Simulation summary

compound; symmetry; method; shear modulus G [GPa]; Young's modulus of elasticity [GPa]
IrIn6O12; R-3, No. 148; r²SCAN; 63; 169
Pt2CoKO6; P-31m, No. 162; r2SCAN+U; 33; 86
Ti2GaLiO6; P-31m, No. 162; r²SCAN; 97; 249
CrCuPbS3; Cmcm, No. 63; r2SCAN+rVV10; 38; 97
SnTl2TeS2; Pnma, No. 62; r2SCAN+rVV10; 9; 24
Ga2Er15Si14; Immm, No. 71; r2SCAN+rVV10; 72; 175
V2NaCsO6; C2/c, No. 15; r²SCAN; 12; 33
CdMg2Cu2Te4; P-3m1, No. 164; r2SCAN+rVV10; 18; 49
NbNi4P16; C2/c; r2SCAN+rVV10; 90; 222
Al3Os2MnGe2; P4/mmm, No. 123; r²SCAN; 108; 262
InIrMg; P42/mmc, No. 131; r²SCAN; 58; 148
Sc3TaO7; Cm; r²SCAN; 59; 155